First-principles data

Bi2Ba5O2 (space group C2/m), (1 1 0)-oriented surface, 10.3 Å thin film by HSE06 => CBM depth below vacuum 2.58 eV
Pb2HgBr4 (space group C2/m), (0 0 1)-oriented surface, 14.4 Å thin film by SOGGA => CBM depth below vacuum 4.21 eV
TaTiAlO6 (space group P4_2nm), (1 0 0)-oriented surface, 4.6 Å thin film by PBEsol => CBM depth below vacuum 4.73 eV
Ca2V2O7 (space group C2/m), (110) surface, 5.6 Å film by r²SCAN+D3(BJ)-ATM => CBM depth below vacuum 3.52 eV
BeRb4P2 (space group R-3m), (11-20)-oriented surface, 5.7 Å thin film by PBEsol => CBM depth below vacuum 1.21 eV
Mo2W3S10, point defect W_Mo× (site 1 of 2) in a sheet, supercell size: 30 atoms by HSE12s => CBM depth below vacuum 4.00 eV
monoclinic Cu2SiS3, (0 1 0)-oriented surface, 5.5 Å thin film by HSEsol => CBM depth below vacuum 5.59 eV
ZnMg2N2 (space group C2/m), (1 0 0)-oriented surface, 13.9 Å thin film by rev-vdW-DF2 => CBM depth below vacuum 3.81 eV
SrSnO3 (space group Cmcm), (110) surface, 6.1 Å film by HISS => CBM depth below vacuum 2.81 eV
ScBiS3 (space group P21/m), (100) surface, 18.3 Å film by BEEF-vdW => CBM depth below vacuum 6.11 eV
Pb5SSe2Te2 (space group I4mm), (010) surface, 9.3 Å film by PBEsol => CBM depth below vacuum 3.86 eV
SnPdSe4, free-standing 2D crystal by HSE06 => CBM depth below vacuum 4.97 eV